Calculated properties

crystal  case  functional  remark  result
hydrogen-passivated Si(100)-2×1 surface with one H bonded to each dimer Si atom  reaction Si-H* + SiMe3(NHSiMe3) → Si-SiMe3* + SiMe3(NH2) (ligand exchange on a hydrogen-ended surface), in-plane supercell area of 1.18 nm²  r²SCAN+rVV10  not checked against measurements  adsorption energy before reaction (negative if bound) -0.49 eV; reaction energy (from the separated reactants to the separated products) 0.29 eV; reaction energy (from the separated reactants to the adsorbed products, before desorption) -0.11 eV; desorption energy of the gaseous product 0.40 eV
α-cristobalite SiO2(101) with 4.9 single silanols per nm²  reaction O-SiMe3* + Hf(NEtMe)4 → O-Hf(NEtMe)3* + SiMe3(NEtMe) (inhibitor's displacement; following O-H* + SiMe3(NMe2) → O-SiMe3* + HNMe2; the grafted Si is bonded to one O of the surface), 1.63 nm² cell  rev-vdW-DF2//r²SCAN+rVV10  not checked against measurements  adsorption energy before reaction (negative if bound) -0.99 eV; reaction energy (from the separated reactants to the separated products, at the best site found) -0.92 eV
hydrogen-terminated Si(001)-2×1 surface with one carbon atom just beneath the reaction site  reaction H(g) + H* → H2(g) (abstraction by a radical) at a surface Si atom, A = 2.36 nm² per surface cell  ωB97M-V//r²SCAN+rVV10  not checked against measurements  adsorption energy before reaction (negative if bound) 0.07 eV; reaction energy (from the separated reactants to the separated products) -0.89 eV; reaction energy (from the separated reactants to the adsorbed products, before desorption) -0.94 eV; desorption energy of the gaseous product 0.05 eV
(0001)-oriented β-Si₃N₄ with a mixed surface termination of F (6.0 per nm²) and NH (6.0 per nm²)  etch step (*N)SiF3 + CHF3(g) → *N(CHF2) + SiF4(g) (CHF3 breaking the last Si-N back bond; once the site has reacted with 2 HF), surface area of 1.50 nm² per cell  r²SCAN+rVV10  not checked against measurements  adsorption energy before reaction (negative if bound) -0.39 eV; reaction energy (from the separated reactants to the separated products) -0.40 eV; reaction energy (from the separated reactants to the separated products, at the best site found) -0.62 eV; reaction energy (from the separated reactants to the adsorbed products, before desorption) -0.76 eV
clean Si(001)-(2×1)  reaction SiH2Cl2(g) → SiHCl2* + H* (dissociative adsorption; SiHCl2 goes to the Ge atom and H to the Si atom) at the two atoms of one dimer (bare Si and bare Ge), A = 2.36 nm² per surface cell  r²SCAN+rVV10  not checked against measurements  adsorption energy before reaction (negative if bound) -0.51 eV; reaction energy (from the separated reactants to the product) -2.06 eV